Simulation summary

- LuAuTe2 [R-3m]: PET-MAD-S 1.6 (machine-learned potential) C11 100.2 GPa, C12 72.94 GPa, C13 56.18 GPa, C33 85.47 GPa, C44 -7.51 GPa
- h-ZrRuP [P-62m], under biaxial strain of +1% in the (11-20) plane, other dimensions fixed: r2SCAN (remark: doubtful: the average over energy may be far from the value at the Fermi level itself, and can even change the other way) D(E) averaged from about 0.2 eV below to about 0.2 eV above EF 0.614 states/eV per atom